Computed values

At the r2SCAN level, a (321)-oriented tetragonal pentamolybdenum trisilicide surface in I4/mcm, no. 140 shows a work function of 4.39 eV.
At the r2SCAN level, a (101)-oriented Ca2Ni3Si5 surface in Ibam, no. 72 (NM calculation) shows a work function of 3.91 eV.